{"compound": "interstitial H near the interface of SiO₂ with the ±c faces of 4H-SiC", "system": "1.5 Å into the amorphous SiO2 from interface 2, the C face, (000-1), of 4H-SiC against SiO2, bonded to 2 O at charge +1, bonded to 1 O at charge -1", "method": "DFT-r2SCAN", "remark": "one site in one model; a metastable level in HSE06; the H stays a proton, with its electrons on the stack's own atoms; the same calculation in HSE06 missed its lab check", "transition level above valence band of 4H-SiC (+1/0) [eV]": 1.57}